Simulation summary

Q: What does transition-state theory on rev-vdW-DF2//r2SCAN+rVV10 give for the reaction Ru(EtCp)2 → C14H17Ru* + H* (by C-H scission; Ru(EtCp)2 = bis(ethylcyclopentadienyl)ruthenium) at a full inhibitor layer of FC6H4NH2 (bound by FC6H4NH2 → C6H5NF* + ½ H2; 2.5 per nm²) on bare ruthenium(0001) (at a gas pressure of 10 Pa, in a 1.57 nm² simulation cell) (remark: not checked against measurements; assumes that the H is carried off; with estimated vibrations)?
A: The base-10 logarithm of the per-site net rate in s⁻¹ at 150 °C, assuming no competing reactions is -6.2, the base-10 logarithm of the per-site net rate in s⁻¹ at 250 °C, assuming no competing reactions is -5.4 and the base-10 logarithm of the per-site net rate in s⁻¹ at 350 °C, assuming no competing reactions is -4.7.

Q: What does transition-state theory on r2SCAN+rVV10 give for the reaction HfCl4 → HfCl3* + Cl* at a full inhibitor layer of butyltrihydroxysilane (bound by Si(nBu)(OH)3 + OH* → SiC4H11O3* + H2O; 4.2 per nm²) on a-HfO₂ (6.7 OH/nm²) (at a gas pressure of 10 Pa, in a 1.19 nm² simulation cell) (remark: not checked against measurements; a lower path may exist; from a constrained structure, not a true saddle; one patch of a glass that a learned potential made; the product can fall back, so it assumes a further step that takes 1 s; the reference layer relaxed to a lower form; the top is only an upper limit; the top may be a constrained point on the way into the layer; with estimated vibrations)?
A: The base-10 logarithm of the per-site net rate in s⁻¹ at 150 °C, assuming no competing reactions is -12.7, the base-10 logarithm of the per-site net rate in s⁻¹ at 250 °C, assuming no competing reactions is -12.9 and the base-10 logarithm of the per-site net rate in s⁻¹ at 350 °C, assuming no competing reactions is -12.9.

Q: What does transition-state theory on optB88-vdW//r2SCAN+rVV10 give for the reaction Ru(tmm)(CO)3 → Ru(tmm)(CO)2* + CO* (Ru(tmm)(CO)3 = tricarbonyl(trimethylenemethane)ruthenium) at a full inhibitor layer of CF3C2H4SH (bound by CF3C2H4SH → C3H4SF3* + ½ H2; 5.6 per nm²) on clean TiN(100) (at a gas pressure of 10 Pa, in a 1.78 nm² simulation cell) (remark: not checked against measurements; from a constrained structure, not a true saddle; the final products' energy is unknown; with estimated vibrations)?
A: The base-10 logarithm of the per-site net rate in s⁻¹ at 150 °C, assuming no competing reactions is -101.4, the base-10 logarithm of the per-site net rate in s⁻¹ at 250 °C, assuming no competing reactions is -82.5 and the base-10 logarithm of the per-site net rate in s⁻¹ at 350 °C, assuming no competing reactions is -69.6.

Task: estimate the transition-state theory on rev-vdW-DF2//r2SCAN+rVV10 result for the reaction C2F3O2* + H2 → CF3COOH + H* at a full inhibitor layer of CF3COOH (bound by CF3COOH + OH* → C2O2F3* + H2O; 3.4 per nm²) on a-SiO₂ (4.1 OH/nm²) (at a gas pressure of 10 Pa, in a 1.45 nm² simulation cell) (remark: r2SCAN+rVV10 missed its lab check on layers' densities and losses; one patch of a glass that a learned potential made; the loss may only thin the layer; the slab has a lower form).
Answer: base-10 logarithm of the per-site net rate in s⁻¹ at 150 °C, assuming no competing reactions -19.2, base-10 logarithm of the per-site net rate in s⁻¹ at 250 °C, assuming no competing reactions -15.2, base-10 logarithm of the per-site net rate in s⁻¹ at 350 °C, assuming no competing reactions -12.4 and base-10 logarithm of the per-site net rate in s⁻¹ at 450 °C, assuming no competing reactions -10.5

Task: estimate the transition-state theory on rev-vdW-DF2//r2SCAN+rVV10 result for the reaction Ru(EtCp)2 → Ru(EtCp)* + EtCp* (Ru(EtCp)2 = bis(ethylcyclopentadienyl)ruthenium) at a full inhibitor layer of 1-hexene (bound by BuCHCH2 → C6H11* + ½ H2; 2.7 per nm²), less one molecule per cell, on bare copper(111) (at a gas pressure of 10 Pa, in a 1.48 nm² simulation cell) (remark: not checked against measurements; from a constrained structure, not a true saddle; the inhibitors move aside, over an unknown barrier; the product can fall back, so it assumes a further step that takes 1 s; with estimated vibrations).
Answer: base-10 logarithm of the per-site net rate in s⁻¹ at 150 °C, assuming no competing reactions -24.1, base-10 logarithm of the per-site net rate in s⁻¹ at 250 °C, assuming no competing reactions -22.0 and base-10 logarithm of the per-site net rate in s⁻¹ at 350 °C, assuming no competing reactions -20.5

Task: estimate the transition-state theory on optB88-vdW//r2SCAN+rVV10 result for the reaction W(CO)6 → W(CO)5* + CO* at a full inhibitor layer of butanethiol (bound by BuSH → C4H9S* + ½ H2; 6.1 per nm²), less one molecule per cell, on bare tungsten(110) (at a gas pressure of 10 Pa, in a 1.48 nm² simulation cell) (remark: not checked against measurements; a structure isn't fully relaxed; an upper limit; from a constrained structure, not a true saddle; the final products' energy is unknown; the reference layer relaxed to a lower form; the top may be a constrained point on the way into the layer; the true top may be higher; with estimated vibrations).
Answer: base-10 logarithm of the per-site net rate in s⁻¹ at 150 °C, assuming no competing reactions -28.3, base-10 logarithm of the per-site net rate in s⁻¹ at 250 °C, assuming no competing reactions -23.1 and base-10 logarithm of the per-site net rate in s⁻¹ at 350 °C, assuming no competing reactions -19.4